DFT results

SiO2 on 4H-SiC(0001) and (000-1), C atom (bonded to 4 Si at 1.86 to 1.93 Å; 2.1 Å from the defect's centre; 6.3 Å into the 4H-SiC from the interface at the Si face (0001) of 4H-SiC) at a Si vacancy (charge -2; 5.8 Å into the 4H-SiC from the interface at the Si face (0001) of 4H-SiC) in a stack | r²SCAN ΔSCF on HSE06 geometries (remark: atoms' shifts narrowly missed their lab check; one small model of the interface) | C 1s core-level shift (CLS) referenced to the average binding energy inside the 4H-SiC with the defect absent -1.26 eV
amorphous InGaZnO4 with 6.9 OH per nm², C atom (bonded to 3 H and Pt; one of 3 alike) of intact adsorbed Pt(MeCp)Me3, coverage 0.86 per nm² | r²SCAN ΔSCF on r²SCAN+rVV10 geometries (remark: not checked against measurements; one small patch, and a learned potential made the glass; the surface is metastable, as it has a lower form; partly dissociated, with a bond stretched by over 18%; a bond of the surface opens) | core-level C 1s binding-energy shift (relative to C bonded to 3 H and Pt in gaseous Pt(MeCp)Me3) -0.42 eV | initial-state part of the C 1s shift (relative to C bonded to 3 H and Pt in gaseous Pt(MeCp)Me3) 0.36 eV | final-state (screening) part of the C 1s shift (relative to C bonded to 3 H and Pt in gaseous Pt(MeCp)Me3) -0.78 eV
(0001)-oriented β-Si3N4 with surface concentrations of 6.0 × 10¹⁴ NH2/cm² and 6.0 × 10¹⁴ NH/cm², C atom (in a molecule with no bond to the surface; bonded to 2 H, C and Ru; one of 2 alike) of intact adsorbed (2,4-dimethylpentadienyl)(ethylcyclopentadienyl)ruthenium, coverage 0.67 per nm² | HSE06 ΔSCF on r²SCAN+rVV10 geometries (remark: not checked against measurements) | core-level C 1s binding-energy shift (relative to C bonded to 2 H, C and Ru in gaseous Ru(EtCp)(dmpd)) -0.68 eV
clean (110) surface of NiAl, C atom (bonded to H and 2 C; one of 5 alike) of intact adsorbed aniline, coverage 1.08 per nm² | RPBE ΔSCF on r²SCAN+rVV10 geometries (remark: not checked against measurements) | core-level C 1s binding-energy shift (relative to C bonded to H and 2 C in gaseous aniline, a mean over 5 such atoms, after adding the adsorbate-free surface's work function) -0.58 eV
Ru(0001) (clean surface), C atom (bonded to H, 2 C and Co, and to Ru of the surface; one of 4 alike) of intact adsorbed CoCp2, coverage 0.99 per nm² | RPBE ΔSCF on r²SCAN+rVV10 geometries (remark: not checked against measurements; may be in another magnetic state) | work-function-corrected C 1s binding energy shift vs. C with 4 bonded H neighbours in CH4 vapour (Φ of the adsorbate-free surface added) -1.28 eV
Ir(111)-(2×2) with 0.25 ML of O in fcc sites, C atom (in C14H17Ru; bonded to H, 2 C and Ru; one of 8 alike) of the adsorbed product of the step Ru(EtCp)2 → C14H17Ru* + H* (Ru(EtCp)2 dissociates at a C-H bond of an ethyl's CH3), coverage 0.98 per nm² | PBEsol ΔSCF on r²SCAN+rVV10 geometries (remark: not checked against measurements; the product may have lower forms; the hole is probably overscreened in this small cell; a charge-transfer final state, so the main line may lie higher) | core-level C 1s binding-energy shift (relative to C bonded to H, 2 C and Ru in gaseous Ru(EtCp)2, the lower in binding energy of 2 such, after adding the adsorbate-free surface's work function) 0.13 eV
α-Al2O3 (0001) (hydroxylated, bridging OH: 15.3 nm⁻²), C atom (bonded to 2 H, C and Al; one of 3 alike) of intact adsorbed Al(iBu)3, coverage 0.73 per nm² | PBEsol ΔSCF on r²SCAN+rVV10 geometries (remark: not checked against measurements) | core-level C 1s binding-energy shift (relative to C bonded to 2 H, C and Al in gaseous Al(iBu)3) -1.62 eV
a-SiO2 (4.1 OH/nm²), C atom (in a molecule with no bond to the surface; bonded to H, 2 C and Ru; C-C 1.42 Å, C-Ru 2.22 Å; one of 6 alike) of intact adsorbed (benzene)(1,3-cyclohexadiene)ruthenium, coverage 0.69 per nm² | HSE06 ΔSCF on r²SCAN+rVV10 geometries (remark: not checked against measurements; one small patch, and a learned potential made the glass; the surface is metastable, as it has a lower form) | core-level C 1s binding-energy shift (relative to C bonded to H, 2 C and Ru in gaseous Ru(C6H6)(chd), a mean over 6 such atoms) -0.21 eV
Pt(111) (clean surface), C atom (in C5MoO5; bonded to O and Mo) of reacted Mo(CO)6 (split into C5MoO5 (on Pt) and CO (on Pt)), coverage 0.94 per nm² | r²SCAN ΔSCF on r²SCAN+rVV10 geometries (remark: not checked against measurements; other products may be lower; a charge-transfer final state, so the main line may lie higher) | C 1s core-level shift (work function of the adsorbate-free surface added) with respect to C bound to O and Mo in gaseous molybdenum hexacarbonyl -1.79 eV | final-state (screening) part of the C 1s shift (relative to C bonded to O and Mo in gaseous hexacarbonylmolybdenum, after adding the adsorbate-free surface's work function) -2.68 eV
pristine rutile TiO2(110), C atom (in C5HF6O2; bonded to O and 2 C; one of 2 alike) of reacted hexafluoroacetylacetone (enol) (split into C5HF6O2 (on Ti) and H (on O)), coverage 0.87 per nm² | HSE06 ΔSCF on r²SCAN+rVV10 geometries (remark: not checked against measurements; other products may be lower) | core-level C 1s binding-energy shift (relative to C bonded to O and 2 C in gaseous Hhfac, a mean over 2 such atoms) -1.12 eV
Cu(111) (clean surface), C atom (bonded to 3 H and N; one of 2 alike) of intact adsorbed AlH3(NEtMe2), coverage 1.14 per nm² | PBEsol ΔSCF on r²SCAN+rVV10 geometries (remark: not checked against measurements; at best metastable, as a reacted form is lower; the hole is probably overscreened in this small cell; a charge-transfer final state, so the main line may lie higher) | core-level C 1s binding-energy shift (relative to C bonded to 3 H and N in gaseous AlH3(NEtMe2), after adding the adsorbate-free surface's work function) -0.07 eV
(10-10) surface of AlN with one NH2 group bound to each outermost aluminum atom and one hydrogen atom to each outermost nitrogen atom, C atom (bonded to 3 H and Ga; C-Ga 1.98 Å) of intact adsorbed GaMe3, coverage 1.08 per nm² | HSE06 ΔSCF on r²SCAN+rVV10 geometries (remark: not checked against measurements) | ΔBE(C 1s) vs. C bonded to 3 H and Ga in GaMe3(g) -2.20 eV